Simulation summary

According to r2SCAN+rVV10, W_4 on TiN(111):NH, with NH in all sites of the next N layer (without surface reaction) (remark: this method missed its lab check; a larger cell may hold a lower, longer shape; rests on an intact structure that is metastable against reacting with the surface; an idealized termination) has an energy of the heaped or upright form less the flat-lying form of -4.09 eV.
According to r2SCAN+rVV10, 4-atom aluminum cluster on the (111) surface of silicon, each top Si atom capped by one H (without surface reaction) (remark: this method missed its lab check; rests on an intact structure that is metastable against reacting with the surface; the flat form may be barely stable, or a saddle; the heaped form may be barely stable, or a saddle; the flat form isn't level) has an energy of the heaped or upright form less the flat-lying form of 0.44 eV.